Calculated properties

Crystal	System	Method	Hirshfeld charge on the Zn atom [e]	Least positive Hirshfeld charge on one N,N'-dimethylacetamidinato ligand [e]	Most positive Hirshfeld charge on one N,N'-dimethylacetamidinato ligand [e]	Hirshfeld spin population on the Zn atom	Lowest Hirshfeld spin population on one N,N'-dimethylacetamidinato ligand	Highest Hirshfeld spin population on one N,N'-dimethylacetamidinato ligand
gaseous Zn(Me-amd)2⁺	doublet, cation of: bis(N,N'-dimethylacetamidinato)zinc	ωB97X-D3(BJ)	0.55	-0.11	0.56	0.01	0.00	0.99